First-principles data

La<sub>3</sub>Bi<sub>2</sub>S [P-3m1, trigonal], substitutional Se impurity at the S site (Se<sub>S</sub>), 1 of 4 replaced by r²SCAN+SOC -> electronic density of states near the Fermi level (within about 0.4 eV) 0.374 states/eV per atom
MoCrC [P3m1, trigonal], neutral native Cr interstitial (Cr<sub>i</sub>), supercell of 27 atoms by r²SCAN+rVV10 -> electronic density of states near the Fermi level (within about 0.4 eV) 0.715 states/eV per atom
Zr<sub>5</sub>Pb<sub>3</sub>Sb [P6<sub>3</sub>/mcm, hexagonal] by rev-vdW-DF2 -> electronic density of states near the Fermi level (within about 0.4 eV) 0.520 states/eV per atom
Nb2GaC MAX phase [P63/mmc] by BEEF-vdW -> electronic density of states near the Fermi level (within about 0.4 eV) 0.419 states/eV per atom
Ta<sub>3</sub>Mo<sub>5</sub> [Im-3m, cubic], neutral Mo vacancy (V<sub>Mo</sub>) (next to 8 Mo), supercell of 32 atoms by MGGAC -> electronic density of states near the Fermi level (within about 0.4 eV) 0.683 states/eV per atom
MnIr<sub>2</sub>Al<sub>3</sub> [P4/mmm, tetragonal], substitutional Pb impurity at the Al site (Pb<sub>Al</sub>) (8-fold site), 1 of 12 replaced by HSEsol -> electronic density of states near the Fermi level (within about 0.4 eV) 0.237 states/eV per atom, DOS spin polarization near E<sub>F</sub> -38.67 %, net spin magnetic moment per cell 12.27 μB, largest on-site spin moment 3.559 μB
AgMnTiS<sub>4</sub> [Imma, orthorhombic], neutral antisite S on the Ag sublattice (S<sub>Ag</sub>), supercell of 28 atoms by hybrid DFT (HSE06) -> electronic density of states near the Fermi level (within about 0.4 eV) 0.142 states/eV per atom, DOS spin polarization near E<sub>F</sub> 53.43 %, net spin magnetic moment per cell 0.891 μB, largest on-site spin moment 3.772 μB
NbWC<sub>2</sub> [Imm2, orthorhombic] by HSE12 -> electronic density of states near the Fermi level (within about 0.4 eV) 0.402 states/eV per atom
Ba<sub>2</sub>Mg<sub>2</sub>Ga [C2/c, monoclinic] by DFT-LDA -> electronic density of states near the Fermi level (within about 0.4 eV) 0.742 states/eV per atom
Hf<sub>3</sub>TaRu<sub>2</sub> [P4/mmm, tetragonal], neutral Ta vacancy (V<sub>Ta</sub>), supercell of 24 atoms by hybrid DFT (HSE06) -> electronic density of states near the Fermi level (within about 0.4 eV) 0.454 states/eV per atom
TiTa<sub>2</sub>Mo [Immm, orthorhombic] by hybrid DFT (HSE06) -> electronic density of states near the Fermi level (within about 0.4 eV) 0.890 states/eV per atom
Nb<sub>6</sub>SnS<sub>8</sub> [P-3, trigonal], substitutional O impurity at the S site (O<sub>S</sub>) (6-fold site), 1 of 16 replaced by optB86b-vdW -> electronic density of states near the Fermi level (within about 0.4 eV) 0.364 states/eV per atom